Simulation summary

Q: What does r²SCAN+rVV10 give for the band of the Si-H stretch of SiH bonded to two Cl and O (one mode per cell) at the reacting site after the step O-H* + SiHCl3 → O-SiHCl2* + HCl on amorphous SiO2 with 4.1 OH per nm² (1.5 nm² cell) (remark: one small patch, and a learned potential made the glass; the product may have lower forms)?
A: The mean bond distance of the stretching bonds is 1.462 Å and the Cartesian interatomic force constant along the bond is 18.8 eV/Å².

Q: What does DFT-PBEsol give for the band of the antisymmetric Si-H stretch of SiH3 bonded to Si (4 modes per cell) at the reacting site after the step Si2H6(g) → SiH3* + SiH3* (at the two atoms of one dimer (bare Si and bare Si)) on Si(001)-2×1 with all other surface sites capped by H (cell area 2.4 nm²) (remark: the product may have lower forms)?
A: The mean bond distance of the stretching bonds is 1.500 Å.